Calculated properties

Within DFT (PBEsol), monoclinic In2Sc4O9 [Cm] is found to have an In2O3–Sc2O3 mixing energy (C2/m endmembers as reference) of 26.29 meV atom⁻¹.